First-principles data

Sr3CaV4O12 (space group Cm) / r2SCAN+U / EFG tensor eigenvalue Vzz for Ca 2.00 ×10²¹ V/m² / calcium electric field gradient (EFG) asymmetry parameter 0.21 / Ca quadrupolar coupling magnitude 1.97 MHz / position of the highest-frequency peak in the calcium NQR spectrum 0.420 MHz
Fe₂Mn₃ (space group P4₁32, #213) / r2SCAN / on-site magnetic moment m_Fe 2.35 μB
KSrAsO₄·8H₂O (space group I4₁md, #109) / r2SCAN / density of states effective mass for electrons 0.55 m0 / conduction band effective density of states Nc at 300 K 1e+19 per cm³ / energy separation to the next conduction band 0.93 eV / hole effective mass mh* 22 m0 / mdh* 13 m0 / effective density of states for holes at T = 300 K 1.2e+21 per cm³
AlRhRuZr (space group F4̄3m, #216) / r2SCAN / minimum ruthenium–aluminum bond distance d_min 2.71 Å / minimum zirconium–rhodium bond distance d_min 2.71 Å / minimum zirconium–ruthenium bond distance d_min 2.71 Å
I₈Rb₂Ta (space group C2/m, #12) / r2SCAN+rVV10 / Ta quadrupolar coupling magnitude 652 MHz / position of the highest-frequency peak in the tantalum NQR spectrum 139 MHz
Sr2MgIn (space group P4/mmm) / r2SCAN / C_abs/V of a small sphere in water (400–700 nm) 30 μm²/μm³ / C_abs/V of a small sphere in water (700–1350 nm) 8.2 μm²/μm³
LiSr₆Tl (space group I4/mmm, #139) / r2SCAN / calculated electronic band gap Eg with SOC included 0.00 eV
CdCu₂S₃SeSn (space group Cm, #8) / r2SCAN / density of states effective mass for electrons 0.075 m0 / conduction band effective density of states Nc at 300 K 5.1e+17 per cm³ / energy separation to the next conduction band 1.92 eV / hole effective mass mh* 0.97 m0 / mdh* 2.1 m0 / effective density of states for holes at T = 300 K 7.8e+19 per cm³
K₆MnSe₄ (space group P6₃mc, #186) / r2SCAN+rVV10 / minimum manganese–selenium bond distance d_min 2.57 Å / minimum potassium–selenium bond distance d_min 3.21 Å
Ag₆InSb (space group Pmm2, #25) / r2SCAN / real part ε1 of the complex permittivity for 633 nm light -13 / absorptive part ε2 of the complex permittivity for 633 nm light 22
EuKO₃Pd (space group C2/m, #12), 151Eu Mössbauer spectrum / r2SCAN / Eu isomer shift δ (vs. EuF₃) -0.4 mm/s
Ca₂P₂Pd₅ (space group P4/mmm, #123) / r2SCAN / real part ε1 of the complex permittivity for 633 nm light -6.7 / absorptive part ε2 of the complex permittivity for 633 nm light 23
Cd₂Eu (space group Imma, #74) / r2SCAN / product of resistivity and electron mean free path along the least favourable axis 32.5 ×10⁻¹⁶ Ω m²
Ba₂PdZn₆ (space group P3̄m1, #164) / r2SCAN / avg. Bader vol. (Ba) 27.6 Å³ / avg. Bader vol. (Pd) 24.7 Å³ / avg. Bader vol. (Zn) 21.5 Å³
Ag₂F₈GaPb (space group P2/m, #10) / r2SCAN / EFG tensor eigenvalue Vzz for Ag -9.48 ×10²¹ V/m² / silver electric field gradient (EFG) asymmetry parameter 0.65 / EFG tensor eigenvalue Vzz for Pb 18.1 ×10²¹ V/m² / lead electric field gradient (EFG) asymmetry parameter 0.37 / EFG tensor eigenvalue Vzz for Ga 3.04 ×10²¹ V/m² / gallium electric field gradient (EFG) asymmetry parameter 0.50
Ga₆InMg (space group Pmm2, #25) / r2SCAN / occupation n_4p per Ga atom 2.1 / occupied Ga 4p band center relative to the Fermi level -3.92 eV
CdF₆Rh (space group R3̄, #148) / r2SCAN / effective mass of conduction electrons within the a–b plane 20 m0 / electron effective mass along c 8.9 m0
MoO₆Sr₂Zn (space group P2₁/c, #14) / r2SCAN / bulk modulus B 149 GPa
SiTi₃ (space group Pmmn, #59) / r2SCAN / average interband ε₂ between 800 and 2500 nm 42
H₂Li₂MgN₂ (space group Pbcn, #60) / r2SCAN / avg. Bader vol. (Li) 3.1 Å³ / avg. Bader vol. (Mg) 5.4 Å³ / avg. Bader vol. (N) 21.2 Å³ / avg. Bader vol. (H) 4.4 Å³
Ba₂IrO₆Pa (space group Fm3̄m, #225) / r2SCAN shifted to the HSE06 gap / zero-frequency electronic refractive index 2.25 / high-frequency dielectric constant ε∞ 5.07 / optical constant n at 589 nm 2.34 / Abbe value 19 / optical absorption edge at 1 μm⁻¹ (direct transitions only) 3.79 eV / calculated onset–gap separation (E_onset − E_gap) 0.64 eV
Cr₂Ni₆Rh (space group Fmmm, #69) / r2SCAN / E_f 0.02 eV atom⁻¹
Ag₃Ge₂Sc₃Si (space group P6̄2m, #189) / r2SCAN / mean Bader charge on scandium atoms 1.58 e / mean Bader charge on silver atoms -0.51 e / mean Bader charge on germanium atoms -1.29 e / mean Bader charge on silicon atoms -0.63 e
CeRuSi₃ (space group I4mm, #107) / r2SCAN / Drude plasma energy ħΩ_p 2.17 eV / RMS Fermi velocity 1.99 ×10⁵ m/s / interconnect figure of merit ρλ 25.5 ×10⁻¹⁶ Ω m² / ħω_p,min 2.07 eV / max. plasma freq. 2.36 eV / ρλ product along the best axis 24.8 ×10⁻¹⁶ Ω m²